{"compound": "ScGeTe4", "space_group": "Cmc21", "method": "r²SCAN+rVV10", "volume [Å³/atom]": 30}